Formula; Symmetry; Theory; zz component of the Zr electric-field-gradient tensor in its principal axis system [×10²¹ V/m²]; Electric field gradient asymmetry η at the zirconium nucleus; Zr quadrupolar coupling constant C_Q (absolute value) [MHz]; Position of the highest-frequency peak in the zirconium NQR spectrum [MHz]; zz component of the Ru electric-field-gradient tensor in its principal axis system [×10²¹ V/m²]; Electric field gradient asymmetry η at the ruthenium nucleus
tetragonal Zr2RuPtBi2; I-42d; DFT-r2SCAN; 1.41; 0.98; 6.01; 1.59; 0.47; 0.00